At the r²SCAN level, ThNi4Al [Cmmm] (partner: Mg(0001)) shows a r2SCAN work of adhesion to Mg(0001) of 2.08 J m⁻² and a ratio of work of adhesion to work of cohesion for the interface with Mg(0001) (DFT-r2SCAN) of 1.70. At the r²SCAN level, Hf2TaN [R-3m] (partner: Mg(0001)) shows a r2SCAN work of adhesion to Mg(0001) of 1.97 J m⁻², a ratio of work of adhesion to work of cohesion for the interface with Mg(0001) (DFT-r2SCAN) of 1.61 and a r2SCAN interface energy with Mg(0001) of 0.56 J m⁻². At the r²SCAN level, YNiAl [P-62m] (partner: Mg(0001)) shows a r2SCAN work of adhesion to Mg(0001) of 1.78 J m⁻². According to r²SCAN, TaNbCH [P3m1] has a r2SCAN work of adhesion to Mg(0001) of 3.01 J m⁻² and a ratio of work of adhesion to work of cohesion for the interface with Mg(0001) (DFT-r2SCAN) of 2.46. According to r²SCAN, ScNbGaC [P-6m2] has a r2SCAN work of adhesion to Mg(0001) of 2.12 J m⁻² and a ratio of work of adhesion to work of cohesion for the interface with Mg(0001) (DFT-r2SCAN) of 1.73. According to r²SCAN, Ti2ReN [R-3m] (partner: Mg(0001)) has a r2SCAN work of adhesion to Mg(0001) of 1.68 J m⁻², a ratio of work of adhesion to work of cohesion for the interface with Mg(0001) (DFT-r2SCAN) of 1.38 and a r2SCAN interface energy with Mg(0001) of 0.65 J m⁻². At the r²SCAN level, Zr3BeB5 [P-62m] (partner: Mg(0001)) shows a r2SCAN work of adhesion to Mg(0001) of 3.39 J m⁻² and a ratio of work of adhesion to work of cohesion for the interface with Mg(0001) (DFT-r2SCAN) of 2.77. According to r²SCAN, L12 LuAl3 (partner: Mg(0001)) has a r2SCAN work of adhesion to Mg(0001) of 1.65 J m⁻². At the r²SCAN level, Mg2Ir2B [Immm] (partner: Mg(0001)) shows a r2SCAN work of adhesion to Mg(0001) of 0.86 J m⁻², a ratio of work of adhesion to work of cohesion for the interface with Mg(0001) (DFT-r2SCAN) of 0.70 and a r2SCAN interface energy with Mg(0001) of 0.98 J m⁻².